| Compound | Symmetry | Case | Theory | Calculated lowest direct band-gap energy E<sub>dir</sub> [eV] |
|---|---|---|---|---|
| Zr<sub>2</sub>SrBaO<sub>6</sub> | Amm2 | under biaxial strain of +1.2% in the (001) plane | HSE06@PBE | 5.359 |
| InCd<sub>2</sub>YO<sub>5</sub> | P6<sub>3</sub>/mmc | - | PBE0 | 3.122 |
| 3C-germanium carbide | - | - | LDA | 3.442 |
| cubic RbCdF3 | Pm-3m | - | r2SCAN | 5.613 |
| InGa2ScN4 | P-42m | - | B3LYP | 3.466 |
| SnSSe | P3m1 | -1.2% biaxial strain in the (0001) plane | r2SCAN+D3(BJ) | 1.068 |
| AlBN<sub>2</sub> | P-4m2 | - | PBE | 3.090 |
| MoSeTe | P6<sub>3</sub>mc | - | PBE0@PBE | 2.403 |